First-principles data

Formula & Space group & System & Theory & Remark & Result \\
\hline
rhombohedral LaAlO3 & R-3c & Hf on Al's site, charge +1 & DFT (r2SCAN) & such values missed their lab check, which had only other elements & mean initial-state La 3d binding energy shift of 8 atoms at 3.4 Å from the defect centre, relative to the pristine crystal 0.17 eV; initial-state Al 2p core-level shift ΔE$_{B}$ with respect to the perfect crystal for the atom at 3.8 Å from the defect centre 0.01 eV; initial-state Al 2p core-level shift ΔE$_{B}$ with respect to the perfect crystal for the atom at 5.4 Å from the defect centre 0.09 eV \\
underdense amorphous InGaZnO$_{4}$ of density 5.24 g/cm³ & - & Zn atom (neighbours O at 1.93, 1.94 and 1.98 Å; H at 1.71 Å; nearest metal Zn at 2.87 Å; 1.71 Å from the defect) at an O vacancy holding one H (charge 0; as H on metal; the missing O was bonded to 2 Ga and 1 Zn; nearest metals Zn at 1.6 Å, Ga at 1.9 Å, Ga at 2.7 Å, Zn at 2.8 Å and Zn at 3.6 Å) & LAK on r2SCAN geometries & not checked against measurements; a learned potential made the glass; the isotropic part lacks core polarization; this form is never the stable one in HSE06 & zinc-67 isotropic hyperfine constant 24.1 MHz; ⁶⁷Zn HFC tensor principal value of least magnitude 21.6 MHz; ⁶⁷Zn hyperfine tensor eigenvalue of second-largest magnitude 22.4 MHz; ⁶⁷Zn hyperfine principal value (largest in magnitude) 28.4 MHz \\
NH$_{2}$/Si-terminated NbSi$_{2}$(10$\bar{1}$2) with an N precoverage of 5.9 nm⁻² & - & 1.53 nm² cell & r2SCAN+rVV10//rev-vdW-DF2 & the same calculation in rev-vdW-DF2 missed its lab check on clean surfaces; the surface itself rearranges; the layer has a lower arrangement that the search missed & formation energy relative to NH$_{3}$(g) and H$_{2}$(g) -1.33 eV; coverage-induced change in adsorption energy from the clean surface (positive if weaker) 0.06 eV \\
amorphous oxide of Ga and Zn in the atomic ratio 2:1 & - & H atom (neighbours Ga at 1.65 Å (which has 3 O), Ga at 1.79 Å (2 O); nearest O at 2.54 and 2.60 Å) at an O vacancy holding one H (charge -1; as H on metal; the missing O was bonded to 2 Ga and 1 Zn; nearest metals Ga at 1.4 Å, Zn at 1.8 Å, Ga at 2.2 Å, Ga at 3.1 Å and Ga at 3.2 Å) & DFT (r2SCAN) & such values missed their lab check, which had only other elements; a learned potential made the glass; metals trap two of the electrons & ²H NMR quadrupolar coupling parameter C_Q 0.059 MHz; electric-field-gradient (EFG) asymmetry η 0.52 \\
N vacancy near the interface of SiO2 on Si3N4 (model 2) & - & 2.2 Å into the amorphous Si3N4 from interface 2, at a site bonded to 3 Si & TASK & one site in one model; one charge is only metastable; the glass itself may hold the carrier; not converged with the cell's size; the same calculation in HSE06 missed its lab check & +2/+1 trap level above the valence band edge of amorphous Si$_{3}$N$_{4}$ -0.18 eV \\
surface-hydroxylated (0001) α-Al$_{2}$O$_{3}$ (areal density of bridging OH = 15.3 nm⁻²) & - & surface O atom (bonded to H and 2 Al, and to Zn of the adsorbate; 0.1 Å above the adsorbate-free surface's top heavy atom) beside the adsorbed product of the step O-H* + O-ZnEt* → (O)2Zn* + C2H6 (earlier: ZnEt2 binds at O-H and loses Et as C2H6), coverage 0.73 per nm² & r2SCAN ΔSCF on r2SCAN+rVV10 geometries & its lab check passed, but had no case like this; the product may have lower forms & O 1s binding energy (referenced to the vacuum level of the adsorbate-free surface, calibrated to one measured line) 537.01 eV; O 1s relative binding energy (substrate line set to zero) 2.77 eV; initial-state contribution to the substrate-referenced oxygen 1s binding-energy shift 2.09 eV; final-state component of the O 1s CLS (referenced to the substrate line) 0.68 eV \\
stibnite Sb2S3 & Pnma & interstitial P, with the pure elements as reservoirs & hybrid DFT (HSE06) & a lower state may be missing; an unsure finite-size correction; not checked against measurements & charge-state +5 formation energy (E$_{F}$ at the VB maximum) -3.01 eV \\
low-cristobalite SiO$_{2}$(101) carrying 4.9 single (Q³) SiOH groups per 100 Å² & - & reaction O-SiH(NMe2)2* + OH → O-SiH(NMe2)(OH)* + NMe2 (ligand's substitution by a radical; following O-H* + SiH(NMe2)3 → O-SiH(NMe2)2* + HNMe2; the grafted Si is bonded to one O of the surface), 1.63 nm² cell & HSE06-D3(BJ)//r2SCAN+rVV10 & not checked against measurements; a higher saddle may lie on the way & transition-state energy relative to the separated reactants -1.62 eV; backward activation energy from the adsorbed product complex 0.55 eV; overall ΔE‡ including the desorption step (greatest rise from any state to any that follows it) 0.74 eV \\
BP & F-43m & in tension along [110], other stresses relaxed & RPBE & not checked against measurements; in r2SCAN an instability sets in before the peak & nominal tensile strain at the stress maximum 27.5 % \\
orthorhombic HfO$_{2}$ (hafnium(IV) oxide) & No. 29 & F-Al pair (FO–AlHf), charge +1, spin 1/2, on the O site with 3 Hf at a mean 2.10 Å, about C1 symmetry, nucleus: Hf with 7 O at 2.08 to 2.24 Å, 3.6 Å from the atom with the most spin & DD-PBE0 on HSE06 geometries & a lower, rearranged state exists; the electron may be partly the host's own & Voronoi atomic spin population ρ -0.002 electrons \\
Ru(acac)2(CO)$_{2}$(ads) → Ru(CH$_{3}$C(O)CHC(CH$_{2}$)O)(acac)(CO)$_{2}$(ads) + H(ads) on Zn-precovered Ru(0001) (15.7 Zn/nm²) & - & 1.59 nm² cell, acac: acetylacetonate & harmonic transition-state theory on RPBE//rev-vdW-DF2 & may be too fast, as any rise to the separated fragments isn't counted; the reactant is unbound in this method, so this means little & log10(k$_{1}$/s⁻¹), forward step, T = 200 °C -16.6; log10(k$_{1}$/s⁻¹), forward step, T = 300 °C -11.6; log10(k$_{1}$/s⁻¹), forward step, T = 400 °C -8.1 \\
HfF$_{4}$(100) with one added HfF$_{4}$ unit & - & reaction Hf* + 4 F* + 4 Si(CH3)3(OCH3)(g) → Hf(OCH3)4(g) + 4 SiF(CH3)3(g) at the added Hf atom (originally bonded to 6 F), 1.52 nm² cell & r2SCAN+rVV10 & this method missed its lab check on which materials etch & ΔE$_{rxn}$ per atom removed (overall reaction) 1.81 eV \\
GeO$_{2}$ on (001)-oriented Ge & - & Ge atom (bonded to 1 H at 1.66 Å and 3 Ge at 2.43 to 2.44 Å; bonded to the added H; 8.2 Å into the Ge from the interface) at interstitial H (charge +1; 7.3 Å into the Ge from the interface) in a stack & hybrid DFT (HSE06) & one small model of the interface & ground-state IAO charge of Ge 0.18 e \\
amorphous oxide with a metal composition of In:Ga:Zn = 1:3:2 & - & Ga atom (neighbours O at 1.84, 1.87, 1.89 and 2.09 Å; H at 1.77 Å; nearest metal Zn at 2.93 Å; 1.77 Å from the defect) at interstitial H (charge -1; as H on metal; nearest metals Ga at 1.8 Å, In at 1.9 Å, Ga at 3.1 Å, Ga at 3.3 Å and Ga at 3.3 Å) & HSE06 on r2SCAN geometries & such values missed their lab check; a learned potential made the glass; usually not the lowest form at this charge; includes a lasting rearrangement of the glass & ⁷¹Ga QCC (C_Q) -19.1 MHz; electric-field-gradient (EFG) asymmetry η 0.45 \\
clean (0001) surface of β-Si$_{3}$N$_{4}$ & - & F atom (bonded to Si of the surface; F-surface Si 1.58 Å) of reacted CF4 (split into CF2 (on N) and 2 × F (on Si)), coverage 0.67 per nm² & HSE06 ΔSCF on r2SCAN+rVV10 geometries & not checked against measurements; the surface is metastable, as it has a lower form; other products may be lower & F 1s core-electron binding energy shift (ΔCEBE) relative to F bound to C in an isolated CF$_{4}$ molecule -4.48 eV \\
lone rhenium atom on a free-standing one-layer 1T-HfS$_{2}$ membrane with one missing S atom in the top face & - & at the transition state for passing through & r2SCAN+rVV10 & - & deformation energy of the sheet 4.41 eV \\
MoO$_{2}$Br$_{2}$(ads) → MoOBr$_{2}$(ads) + O(ads) on Mo(110) at an Al precoverage of 14.3 nm⁻² & - & 1.12 nm² cell & rev-vdW-DF2 & this method missed its lab check on clean surfaces' barriers; the barrier may be far too high, as the top wasn't joined to the reactant; no saddle, as the path falls straight to the products & E$_{a}$,app along the proposed path (gas-phase reactant as reference) -3.39 eV \\
baddeleyite (zirconium(IV) oxide) & - & C interstitial (C$_\text{i}$), net spin 1 μB at charge -3 and 0 μB at charge -4, in a metastable form at charge -3 & DD-r2SCAN & one charge is never the lowest (negative U); the same atoms are lower as another defect; such values missed their lab check & luminescence band width at 0 K for capture of an electron by the defect with charge -3 0.43 eV \\
(111) face of bare platinum & - & ordered monolayer of the phosphonic acid C12H24F3O3P (R-PO(OH)2 → RPO3H* + ½ H2, R = 12,12,12-trifluorododecyl), 5 molecules per nm², 1 per cell & BEEF-vdW on rev-vdW-DF2 geometries & this kind of calculation missed its lab check; such changes were mostly too negative; includes a rearrangement of the surface & change in work function after coating (Δφ) -0.24 eV \\
IrSi & Pnma & (100) surface, MnP-type structure, axes b < a < c, 16.6 Å slab, with a stepped cut in a cell of 6.50 × 7.06 Å at 63°, on one of the slab's two faces, for the Si atom 0.71 Å below the outermost atom & DFT (r2SCAN) & - & QTAIM atomic charge 1.28 e; minimum Si-Ir distance 2.296 Å \\
amorphous In-Zn oxide (In:Zn = 2:1) & - & O atom (neighbours Zn at 1.92 Å (which has 4 O), In at 2.07 Å (6 O), In at 2.09 Å (5 O)), defect-free, quenched sample 4, 1 eV broadening, energy scale calibrated to ZnO's measured peak & r2SCAN with half a core hole & such values missed their lab check; a learned potential made the glass & O K-edge absorption onset at a cross section of 0.25 Mb 531.10 eV; absorption-weighted mean photon energy ⟨E⟩ at the O K edge from 528 to 548 eV 538.58 eV; E$_{peak}$ (O K-edge XAS, peak 1 of 2) 532.8 eV; O K-edge absorption peak energy (2nd of 2 peaks) 537.7 eV \\
single Ag adatom on monolayer h-BN under 1.5% of biaxial tension & - & - & r2SCAN+rVV10 & - & minimum adatom–B distance at the TS of the lowest-barrier hop 2.73 Å; transition-state height above the clean surface's topmost atom, for the lowest-barrier hop 2.71 Å; q$_{Bader}$(TS), lowest-barrier hop 0.01 e; unsigned Hirshfeld spin moment of the adatom in the transition state for the easiest hop 0.84 μ_B \\
C-type yttrium sesquioxide & - & Fe dopant on an Y site (FeY), on the Y site with 6 O neighbours at a mean 2.28 Å, net spin 4 μB at charge -1 and 3 μB at charge -2, in a metastable form at charge -1 & DFT (r2SCAN) & the host also self-traps holes; such energies were too low in their lab check & vertical emission energy for radiative capture of a hole by the defect in charge state -2 3.03 eV \\
amorphous oxide with a metal composition of In:Ga:Zn = 1:2:1 & - & O atom (bonded to 1 In and 2 Ga; to 1 In, 2 Ga and 1 Zn without the defect; 2.00 Å from the defect) at an O vacancy (charge 0; the missing O was bonded to 2 Ga and 2 Zn; nearest metals Ga at 1.3 Å, Zn at 1.8 Å, Zn at 2.0 Å, Ga at 2.4 Å and Ga at 3.2 Å) & LAK on r2SCAN geometries & such values missed their lab check; a learned potential made the glass; includes a lasting rearrangement of the glass & ¹⁷O quadrupolar coupling constant C_Q 5.08 MHz \\
saturated AlN(10$\bar{1}$0) with one Al–NH$_{2}$ bond per topmost Al and one N–H bond per topmost N & - & band of the Hf-N stretch of N bonded to two C and Hf (mixed with the rock of CH3 bonded to N; 2 modes per cell) at the reacting site after the step N-H* + Hf(NMe2)4 → N-Hf(NMe2)3* + HNMe2, 0.9 nm² cell & r2SCAN+rVV10 & noisy force constants; the product may have lower forms & intensity-weighted centroid of the harmonic frequencies 530 cm^-1; harmonic wavenumber after deuteration (H → D) 467 cm^-1 \\
the reaction CoH(PF3)4* → CoH(PF3)3* + PF3* on Si-terminated CoSi2(111) precovered with 2.7 N(CH3)2 per nm² & - & 1.49 nm² cell & r2SCAN+rVV10//rev-vdW-DF2 & the same calculation in rev-vdW-DF2 missed its lab check on clean surfaces' barriers & barrier height from the adsorbed reactant to the transition state 1.70 eV; transition-state energy relative to the gas-phase reactant 0.77 eV; transition-state energy relative to that on the clean surface, both referenced to the gas phase -0.52 eV \\
SiOCN (amorphous, 11 at% H, model formula Si$_{40}$O$_{40}$N$_{18}$C$_{10}$H$_{14}$) & - & reaction Si-C + H2S → Si-SH + H-C of one molecule with one Si-C bond, mean over 3 typical bonds & r2SCAN on r2SCAN+rVV10 geometries & the same calculation in r2SCAN+rVV10 missed its lab check on reaction energies; the glass is a bond-switching model; many such bonds gave no path & reaction energy relative to the gas-phase molecule and the pristine glass (negative = exothermic) 1.04 eV \\
clean GaN(10$\bar{1}$0) surface & - & ordered monolayer of the sulfonic acid C10H5F17O3S (R-SO3H → RSO3* + H*, R = 1H,1H,2H,2H-perfluorodecyl, H* on a surface anion) & BEEF-vdW on rev-vdW-DF2 geometries & not checked against measurements; a small difference, which magnifies errors & differential reaction energy per molecule from 2.03 to 2.43 molecules/nm² (negative = favorable) -3.9 eV; differential reaction energy per molecule from 2.43 to 3.04 molecules/nm² (negative = favorable) -5.4 eV \\
interstitial N at the coincidence interface of Si-terminated CoSi2(111) with bcc Ta(110) & - & one solute atom per 1.22 nm², matched at 5:8 surface cells, rotated by 24.7°, Ta strained by 0.5% and -1.5% & RPBE & the same calculation in r2SCAN missed its lab check; an idealized interface, with no sites tried inside the Ta; the conductor would break within itself first & free-surface minus interface segregation energy per solute atom (Rice-Wang, negative = embrittling), with the solute on the CoSi$_{2}$ fracture surface 1.86 eV \\
freestanding 2H-MoS$_{2}$ (monolayer, 4% biaxial tensile strain) with one adsorbed F atom & - & - & r2SCAN+rVV10 with spin–orbit coupling & depends on the cell's size; such values missed their lab check & charge-state transition level (0/-) referenced to the VBM 0.90 eV; charge-state transition level (0/-) under the CBM -0.03 eV; defect level ε(0/-1) with respect to the vacuum level -5.00 eV \\
ordered Hf$_{0.5}$Zr$_{0.5}$O$_{2}$ & No. 7 & Ti-F pair (TiHf–FO), polar orthorhombic phase, Hf and Zr in alternate (001) planes, charge 0, spin 1/2, on the O site with 2 Hf and 1 Zr at a mean 2.11 Å, about C1 symmetry, nucleus: Ti with 6 O at 2.02 to 2.43 Å and 1 F at 2.15 Å, part of the defect and with the most spin & hybrid DFT (HSE06) & transition-metal guests' couplings missed their lab check; much of the isotropic part may be the PAW potential's error; the orbital term is left out, and may be large & isotropic hyperfine parameter a for ⁴⁷Ti 46.7 MHz \\
single H atom on a pristine freestanding 1H-WS$_{2}$ monolayer & - & where it lands & HSE06-D3(BJ) on r2SCAN+rVV10 geometries & - & magnetic moment from the integrated net spin density 1 μ_B; calculated band gap at Γ for a periodic sheet of 81 atoms 1.30 eV \\